Simulation summary

amorphous ternary oxide containing indium and zinc in a mole ratio of 1 to 3, O atom (bonded to 4 Zn; 2.88 Å from the defect) at interstitial H (charge +1; as a hydroxyl; nearest metals Zn at 2.4 Å, Zn at 2.4 Å, Zn at 2.6 Å, In at 2.6 Å and In at 2.9 Å) by HSE06 on r2SCAN geometries (remark: such values missed their lab check; a learned potential made the glass) → ¹⁷O quadrupole coupling C_Q (eQV_zz/h) 2.76 MHz